DFT results

## solute Sn at the Σ11 (113) [1-10] symmetric tilt boundary of a bcc Mo bicrystal, substitutional solute on the Mo site, 3.04 atoms nm⁻²
DFT-r2SCAN results
shortest Sn-Mo distance: 2.80 Å
Bader charge of the Sn solute: -0.10 e
expansion normal to the boundary, relative to the clean one: 0.11 Å